Computed values

LDA predicts that VSe2 (C2/m) has an average DOS within approximately ±0.4 eV of the Fermi level of 0.653 states/eV per atom.
HSE06 gives Mo₄Ta (I4/mmm) an average DOS within approximately ±0.4 eV of the Fermi level of 0.346 states/eV per atom.